Compound	Symmetry	Theory	Result
defect stannite zinc indium selenide	-	r²SCAN+rVV10	VBM-referenced center of mass of the occupied Se 4p partial DOS -2.18 eV
PbMnI4	C2/m	r²SCAN+U+rVV10	VBM-referenced center of mass of the occupied I 5p partial DOS -1.91 eV
TlCaVBr6	C2/c	r²SCAN+U+rVV10	VBM-referenced center of mass of the occupied Br 4p partial DOS -2.02 eV
BaYAuSe2S	Cmcm	r²SCAN+rVV10	VBM-referenced center of mass of the occupied Se 4p partial DOS -2.48 eV; S 3p PDOS per atom integrated over occupied states 4.9; VBM-referenced center of mass of the occupied S 3p partial DOS -3.29 eV
K2Li2CeSe4	C2/m	r²SCAN+rVV10	VBM-referenced center of mass of the occupied Se 4p partial DOS -1.18 eV
KSrUCl6	P-31c	r²SCAN+U	VBM-referenced center of mass of the occupied Cl 3p partial DOS -4.04 eV
KPuGeSe4	P21	r²SCAN+rVV10	VBM-referenced center of mass of the occupied Ge 4s partial DOS -9.94 eV; Ge 4p PDOS per atom integrated over occupied states 2.3; Se 4p PDOS per atom integrated over occupied states 4.5; VBM-referenced center of mass of the occupied Se 4p partial DOS -2.50 eV
Ag2BeSnSe4	I-4	r²SCAN+rVV10	VBM-referenced center of mass of the occupied Se 4p partial DOS -2.94 eV
TlHgInCl4	C2/m	r²SCAN+rVV10	VBM-referenced center of mass of the occupied In 5s partial DOS -7.54 eV; In 5p PDOS per atom integrated over occupied states 1.3; Cl 3p PDOS per atom integrated over occupied states 5.4; VBM-referenced center of mass of the occupied Cl 3p partial DOS -2.64 eV
KBiCuCl5	C2/c	r²SCAN+rVV10	VBM-referenced center of mass of the occupied Cu 3d partial DOS -0.54 eV; Cl 3p PDOS per atom integrated over occupied states 5.5; VBM-referenced center of mass of the occupied Cl 3p partial DOS -3.79 eV
KLiTlI3	P21/m	r²SCAN+rVV10	VBM-referenced center of mass of the occupied I 5p partial DOS -1.47 eV
Rb2UBr6	P21/c	r²SCAN+U	VBM-referenced center of mass of the occupied Br 4p partial DOS -1.80 eV